Within Boltzmann equation in r2SCAN+rVV10, stannite Ag2ZnSnS4 is found to have a wave-like tunneling fraction of the lattice thermal conductivity at room temperature from r2SCAN with van der Waals corrections of 11.91 %, a lattice thermal conductivity anisotropy ratio κ_max/κ_min at room temperature (BTE, r2SCAN) of 2.12, a lattice thermal conductivity along the least conductive direction at room temperature (BTE, r2SCAN) of 0.66 W/m-K, a mean fractional phonon linewidth ⟨Γ/ω⟩ at room temperature from vdW-corrected r²SCAN of 4.7 % and an average lattice thermal conductivity at room temperature from the Boltzmann transport equation with r2SCAN of 1.16 W/m-K. Within DD-RSH-CAM with spin-orbit coupling, ordered Hg0.25Zn0.75Te [Pmn2_1] is found to have a computed smallest vertical gap relative to the band gap Eg, both from DD-RSH-CAM of 0.00 eV. the thallium tin telluride TlSn2Te3 [Immm] was studied in r2SCAN+rVV10, where its bulk modulus K equals 42 GPa. ordered Mg0.2Zn0.8Se [P3m1] was studied in Boltzmann equation in the hybrid HSE06, where its ratio of maximum to minimum directional lattice thermal conductivity at room temperature from the Boltzmann transport equation with HSE06 equals 1.57, its lattice thermal conductivity along the least conductive direction at room temperature (BTE, HSE06) equals 8.60 W/m-K, its avg. phonon linewidth/frequency (300 K, BTE, HSE06) equals 0.84 %, its orientationally averaged κph at room temperature from the BTE with HSE06 force constants equals 11.85 W/m-K and its directionally averaged HSE06 κL at room temperature with 20 nm grains equals 3.22 W/m-K. Within DFT (r2SCAN), a (101)-oriented surface of strontium palladium germanide Sr2Pd2Ge [Fdd2] is found to have a specific surface energy of 0.86 J m-2. ScZr4N5 [I4/m] was studied in DFT (PBEsol), where its electron-phonon resistivity at 300 K equals 12.3 μΩ-cm. Within hybrid DFT (HSE06), GeTeSe [P2_1/c] is found to have a computed band gap Eg of 1.53 eV. the silver zinc indium telluride AgZnInTe3 [Cm] was studied in hybrid DFT (HSE06), where its computed band gap Eg equals 1.01 eV.